First-principles data

1. Si(100)-(2×1), with one H on each dimer atom, reaction Si-H* + ZrCp(NMe2)3 → Si-Zr(C5H5)(NMe2)2* + HNMe2 (ligand exchange on a hydrogen-ended surface), 1.18 nm² cell: r²SCAN+rVV10 zero-point vibrational contribution to the activation energy out of the adsorbed precursor state -0.03 eV, difference in zero-point energy between the transition state and the separated reactants -0.02 eV, ZPE contribution to the adsorption energy of the precursor state before reaction 0.01 eV, zero-point energy correction to the reaction energy from the separated reactants to the separated products 0.11 eV